1. MoO₂Br₂* → MoOBr₂* + O* on Mo(110) already carrying 7.1 × 10¹⁴ NH/cm², cell cross-section 1.12 nm^2: harmonic transition-state theory on RPBE//rev-vdW-DF2 (remark: the layer has a lower arrangement that the search missed; the layer rearranges into a higher form than its reference, and a lower one may exist; the search may have missed a lower arrangement of the layer; may be too fast, as any rise to the separated fragments isn't counted) log10(reaction probability per collision from the gas) at 300 °C, site blocking by the layer ignored 0.0